Calculated properties

MoTaV2S8 (P-6m2), I atom occupying a S lattice site (I_S) (site 4 of 4), 1/24 substitution / HSE06+D3(BJ) / density of states within about 0.4 eV of the Fermi energy 0.156 states/eV per atom / spin polarisation near the Fermi level -7.74 % / M_tot per cell 6.919 Bohr magnetons / maximum atom-resolved spin moment 1.148 Bohr magnetons
NpP (Fm-3m), Se substituting for P, 6.25% Se / BEEF-vdW / density of states within about 0.4 eV of the Fermi energy 2.453 states/eV per atom / spin polarisation near the Fermi level 87.28 % / M_tot per cell 61.16 Bohr magnetons / maximum atom-resolved spin moment 3.676 Bohr magnetons
A15 SnNb3 (Pm-3n), Fe atom occupying a Sn lattice site (FeSn), 1/8 substitution / HSE06 / density of states within about 0.4 eV of the Fermi energy 0.785 states/eV per atom / spin polarisation near the Fermi level -18.45 % / M_tot per cell 2.066 Bohr magnetons
ZnNiIrTa (I-4m2) / r2SCAN+rVV10 / density of states within about 0.4 eV of the Fermi energy 0.452 states/eV per atom
SnGe5 (P-3m1), neutral native Sn interstitial (Sn_i), 36-atom supercell / PBEsol (remark: doubtful: the cell, or its vacuum, may be too small for this result) / density of states within about 0.4 eV of the Fermi energy 0.210 states/eV per atom
Sn2Mg (R32), In atom occupying a Mg lattice site (InMg), 1/8 substitution / r2SCAN (remark: doubtful) / density of states within about 0.4 eV of the Fermi energy 0.408 states/eV per atom
SnCu2MgSe4 (P-42m) / LDA (remark: doubtful: the average over energy may be far from the value at the Fermi level itself, and can even change the other way) / density of states within about 0.4 eV of the Fermi energy 0.232 states/eV per atom
InRuMg2 (P63/mmc), Pb atom occupying an In lattice site (PbIn), 1/8 substitution / HSE06 / density of states within about 0.4 eV of the Fermi energy 0.422 states/eV per atom
CdPtRh2O6 (Cmmm), neutral Pt-on-Rh antisite, 30-atom cell / OFR2 / density of states within about 0.4 eV of the Fermi energy 0.567 states/eV per atom
TiCu2Al (P63/mmc), Pt substituting for Cu, 1 in 16 / HSE06 / density of states within about 0.4 eV of the Fermi energy 0.327 states/eV per atom
Cu6LuO8 (I4/mmm) / r2SCAN+SOC / density of states within about 0.4 eV of the Fermi energy 0.434 states/eV per atom
Hf6TiN7 (R-3m), Se substituting for N (site 1 of 4), 4.76% Se / PBEsol / density of states within about 0.4 eV of the Fermi energy 0.334 states/eV per atom